Calculated properties

* bilayer of α-In2Se3-type Ga2Te3 (fourfold side up) on α-In2Se3-type Ga2Te3 (fourfold side down) in AbBcA AbCcA stacking, sites lettered from the bottom, anions in capitals: optB86b-vdW (remark: not checked against measurements; rough, as the gap is nearly or fully closed; a layer's own planes slip at some shifts, so it may keep its form only by symmetry; sensitive to the choice of valence shells) interlayer distance between facing atomic planes 4.050 Å